Computed values

formula  space group  functional  ΔE$_{f}$ [eV/atom]
NaSmP2S6  P21/c  r²SCAN  -1.10